DFT-LDA gives tetragonal Sc4Ru in #87 a D(E) averaged from about 0.2 eV below to about 0.2 eV above E_F of 1.148 states/eV per atom.
GGA-PBEsol predicts that tetragonal ZnTiGa2 in #123 (lattice parameters set to MgTiGa2 values) has a D(E) averaged from about 0.2 eV below to about 0.2 eV above E_F of 0.330 states/eV per atom and a Fermi-surface average of v_F of 6.255 10⁵ m/s.
rev-vdW-DF2 gives cubic Ag7Cu in #225 a D(E) averaged from about 0.2 eV below to about 0.2 eV above E_F of 0.289 states/eV per atom.
HISS predicts that HfTi2Au in P4/mmm has a D(E) averaged from about 0.2 eV below to about 0.2 eV above E_F of 0.426 states/eV per atom and a Fermi-surface average of v_F of 2.992 10⁵ m/s.
GGA-PBEsol gives Mo3Rh2Pt in P-6m2 (on the lattice of Mo3Rh2Ni) a D(E) averaged from about 0.2 eV below to about 0.2 eV above E_F of 0.796 states/eV per atom.
r²SCAN predicts that tetragonal Ru4Zn2SnGe in #123 (lattice parameters set to Ru4Zn2GaGe values) has a D(E) averaged from about 0.2 eV below to about 0.2 eV above E_F of 0.896 states/eV per atom.
BEEF-vdW gives rhombohedral tin monophosphide (SnP) in #166 a D(E) averaged from about 0.2 eV below to about 0.2 eV above E_F of 0.046 states/eV per atom.
WC gives rhombohedral Nb2AuC in #166 a D(E) averaged from about 0.2 eV below to about 0.2 eV above E_F of 0.510 states/eV per atom and a Fermi-surface average of v_F of 4.712 10⁵ m/s.